Crystal & Symmetry & Case & Functional & Remark & Cell volume per atom [Å³/atom] \\
\hline
XA-type CoFe2Si & - & - & PET-OMat-S (machine-learned potential) & - & 11.0 \\
CuIrZr4 & P4/mmm, No. 123 & - & r2SCAN+SOC & - & 19.5 \\
AsNbP & Cm, No. 8 & - & DFT-HSE06 & - & 16.8 \\
C2GaInV4 & P-3m1, No. 164 & 2 + 2 superlattice & DFT-r2SCAN & - & 12.5 \\
Cu2LaNi & R3m, No. 160 & - & PET-OMat-S (machine-learned potential) & - & 18.2 \\
N4OsRu & Pmn2_1, No. 31 & 2 + 2 superlattice & HSEsol & - & 8.7 \\
Nb2SeS & Pmm2 & 1 + 1 superlattice & DFT-PBEsol & - & 16.3 \\
Hf2PSc & Cmcm, No. 63 & - & DFT-HSE06 & - & 19.6 \\
AsCuSSi & R3m, No. 160 & - & DFT-PBEsol & - & 18.8 \\
Cu2Pt3 & R-3m, No. 166 & - & r2SCAN+D3(BJ)-ATM & - & 13.9 \\
Br2ILa & P2_1/m, No. 11 & - & DFT-HSE06 & - & 34.2 \\
Ca2PdIrIn & Pmmn & 2 + 2 superlattice & DFT-PBEsol & - & 22.0 \\
PbSnTe2 & P4/mmm, No. 123 & 1 + 1 superlattice & DFT (LDA) & - & 31.2 \\
At2Cd & I-42d, No. 122 & - & DFT-HSE06 & - & 48.9 \\
MgSiZn & P4_2/mmc, No. 131 & 1 + 1 superlattice & DFT-r2SCAN & - & 18.9 \\
MnVFeSi & Pmm2 & 4 + 4 superlattice & DFT-PBEsol & doubtful & 11.4 \\